DFT results

MEAM (force field) run on Co1 Fe2 Mn1 [Imma] finished: volume = 11.6 Å³/atom
PET-OMAD-S (machine-learned potential) run on ordered In₀.₂₅Al₀.₂₅Ga₀.₅P₀.₂₅As₀.₇₅ [Pm] finished: volume = 23.3 Å³/atom
MACE-MPA-0 (machine-learned potential) run on GaB5Sb3As3 [Cm] finished: volume = 17.5 Å³/atom
PET-OMat-S (machine-learned potential) run on In1 Ni2 Sb1 [Pmn2₁] (remark: doubtful: it relaxed to a cell whose proportions differ from the given one's by over 8%) finished: volume = 16.9 Å³/atom
PET-MAD-S 1.6+D3(BJ) (machine-learned potential) run on ordered InSe₀.₅S₀.₅ [R3m] finished: volume = 27.8 Å³/atom
SevenNet-0 (machine-learned potential) run on Ni3Au2 [R-3m] finished: volume = 14.4 Å³/atom
GGA-PBEsol run on B1 In1 P2 [P3m1] finished: volume = 17.7 Å³/atom
PET-OMat-S (machine-learned potential) run on C4 Si1 W3 [P4̄3m] finished: volume = 12.4 Å³/atom